DFT results

cubic tungsten (space group Im-3m, No. 229), shear plane (001), shear direction [100], remaining stresses zero / RPBE (remark: not checked against measurements) / engineering shear strain γ_m corresponding to the stress maximum 22.6 %